Calculated properties

crystal; space group; functional; average volume per atom [Å^3/atom]
Cu₁₂Sn₃Sb; Pmm2, orthorhombic; r²SCAN; 14.2